* gaseous AgCl(PMe3), name: chloro(trimethylphosphine)silver: CCSD(T)//ωB97X-D3(BJ) (remark: not checked against measurements; the ion is at best metastable) anion vertical detachment energy 0.89 eV